- amorphous InGaZnO_x (In/Ga/Zn molar ratio 2/1/2), defect-free: r²SCAN ΔSCF (remark: such values missed their lab check; a learned potential made the glass) change in the mean binding-energy difference O 1s less Ga 2p (relative to crystalline β-Ga2O3, mean over 4 quenched samples) -0.34 eV, change in the mean binding-energy difference O 1s less Ga 2p (relative to crystalline β-Ga2O3, lowest of 4 quenched samples) -0.43 eV, change in the mean binding-energy difference O 1s less Ga 2p (relative to crystalline β-Ga2O3, highest of 4 quenched samples) -0.27 eV, 1σ spread of the change in the mean binding energy difference (O 1s − Ga 2p) across 4 quenched samples 0.07 eV, change in the mean binding-energy difference O 1s less In 3d (relative to crystalline In2O3, mean over 4 quenched samples) 0.06 eV, change in the mean binding-energy difference O 1s less In 3d (relative to crystalline In2O3, lowest of 4 quenched samples) 0.01 eV
- amorphous In-Ga-O with In:Ga = 3:1, defect-free: LAK ΔSCF on r²SCAN geometries (remark: such values missed their lab check; a learned potential made the glass) change in the mean binding-energy difference O 1s less Ga 2p (relative to crystalline β-Ga2O3, mean over 4 quenched samples) -0.37 eV, change in the mean binding-energy difference O 1s less Ga 2p (relative to crystalline β-Ga2O3, lowest of 4 quenched samples) -0.46 eV, change in the mean binding-energy difference O 1s less Ga 2p (relative to crystalline β-Ga2O3, highest of 4 quenched samples) -0.30 eV, 1σ spread of the change in the mean binding energy difference (O 1s − Ga 2p) across 4 quenched samples 0.07 eV, change in the mean binding-energy difference O 1s less In 3d (relative to crystalline In2O3, mean over 4 quenched samples) -0.02 eV, change in the mean binding-energy difference O 1s less In 3d (relative to crystalline In2O3, lowest of 4 quenched samples) -0.09 eV